Crystal & Space group & Functional & Remark & Result & experiment \\
\hline
MgSc2MoO6 & P1, no. 1 & DFT-HSE06 & - & electronic dielectric constant 4.32; refractive index (RI) 2.08; birefringence magnitude 0.096; electronic zero-frequency reflectivity R(0) 0.123; electronic polarizability 14.2 Å³ per formula unit & - \\
K2BeO2 & P21/c, no. 14 & DFT-HSE06 & - & electronic dielectric constant 2.50; refractive index (RI) 1.58; birefringence magnitude 0.004; electronic zero-frequency reflectivity R(0) 0.051; electronic polarizability 6.32 Å³ per formula unit & - \\
PtCr2O8 & C2/m, no. 12 & DFT-HSE06 & - & electronic dielectric constant 5.46; refractive index (RI) 2.34; birefringence magnitude 0.525; electronic zero-frequency reflectivity R(0) 0.161; electronic polarizability 19.7 Å³ per formula unit & - \\
double perovskite Na2LiAlH6 & - & DFT-r2SCAN & has imaginary modes & electronic dielectric constant 3.32; refractive index (RI) 1.82; birefringence magnitude 0.000; electronic zero-frequency reflectivity R(0) 0.085; electronic polarizability 10.1 Å³ per formula unit; highest infrared-active longitudinal optical mode frequency 1591 cm^-1 & - \\
calcium hydride iodide & P4/nmm, no. 129 & DFT-HSE06 & - & electronic dielectric constant 4.13; refractive index (RI) 2.03; birefringence magnitude 0.043; electronic zero-frequency reflectivity R(0) 0.116; electronic polarizability 8.56 Å³ per formula unit & - \\
LiDyO2 & P21/c & DFT-r2SCAN & - & electronic dielectric constant 3.49; ionic dielectric constant 8.48; refractive index (RI) 1.87; birefringence magnitude 0.032; electronic zero-frequency reflectivity R(0) 0.092; electronic polarizability 5.61 Å³ per formula unit & - \\
Cu2CdSiSeS3 & Cm, no. 8 & DFT-r2SCAN & - & electronic dielectric constant 7.16; ionic dielectric constant 2.76; refractive index (RI) 2.68; birefringence magnitude 0.051; electronic zero-frequency reflectivity R(0) 0.208; electronic polarizability 25.5 Å³ per formula unit & - \\
stibivanite (VSb2O5) & C2/c & DFT-HSE06 & - & electronic dielectric constant 4.30; refractive index (RI) 2.07; birefringence magnitude 0.111; electronic zero-frequency reflectivity R(0) 0.122; electronic polarizability 15.2 Å³ per formula unit & - \\
gadolinium zirconate pyrochlore & - & r²SCAN and HSE06 & - & electronic dielectric constant 4.19; ionic dielectric constant 35.0; refractive index (RI) 2.05; birefringence magnitude 0.000; electronic zero-frequency reflectivity R(0) 0.118; electronic polarizability 18.2 Å³ per formula unit & - \\
RbBeF3 & P212121 & DFT-r2SCAN & - & electronic dielectric constant 1.85; refractive index (RI) 1.36; birefringence magnitude 0.005; electronic zero-frequency reflectivity R(0) 0.023; electronic polarizability 4.25 Å³ per formula unit; highest infrared-active longitudinal optical mode frequency 1016 cm^-1 & RbBeF3 (phase not stated): refractive index = 1.338 (at 589 nm) \\
La3NiGaS7 & P63, no. 173 & DFT-HSE06 & - & electronic dielectric constant 6.29; refractive index (RI) 2.51; birefringence magnitude 0.032; electronic zero-frequency reflectivity R(0) 0.185; electronic polarizability 41.6 Å³ per formula unit & - \\
calcium hexafluoroplatinate & P-31c, no. 163 & DFT-HSE06 & - & electronic dielectric constant 2.33; refractive index (RI) 1.53; birefringence magnitude 0.026; electronic zero-frequency reflectivity R(0) 0.043; electronic polarizability 8.50 Å³ per formula unit & - \\
K2NaInF6 & Fm-3m & DFT-r2SCAN & has imaginary modes & electronic dielectric constant 2.00; refractive index (RI) 1.41; birefringence magnitude 0.000; electronic zero-frequency reflectivity R(0) 0.029; electronic polarizability 9.28 Å³ per formula unit; highest infrared-active longitudinal optical mode frequency 538 cm^-1 & - \\
molybdenum oxytrichloride & P21/c, no. 14 & DFT-HSE06 & - & electronic dielectric constant 3.39; refractive index (RI) 1.84; birefringence magnitude 0.172; electronic zero-frequency reflectivity R(0) 0.088; electronic polarizability 12.1 Å³ per formula unit & - \\
Sr3FeO4F & I4/mcm & DFT-HSE06 & - & electronic dielectric constant 3.45; refractive index (RI) 1.86; birefringence magnitude 0.056; electronic zero-frequency reflectivity R(0) 0.090; electronic polarizability 14.1 Å³ per formula unit & - \\
Rb4CuSi2O7 & P-1, no. 2 & r²SCAN and HSE06 & - & electronic dielectric constant 2.48; ionic dielectric constant 3.63; refractive index (RI) 1.57; birefringence magnitude 0.105; electronic zero-frequency reflectivity R(0) 0.050; electronic polarizability 20.4 Å³ per formula unit & - \\